Sr₂Rh₂GeSi (space group #99), (001) plane strained biaxially by -3% by hybrid DFT (HSE06) -> calculated energy gap 0.00 eV